DFT results

CdSnS₂ (space group P6₃mc, No. 186); r²SCAN+rVV10; a 3.994 Å; c-axis length 15.06 Å; ρ 4.713 g/cc; mean nearest-neighbour (NN) spacing 2.578 Å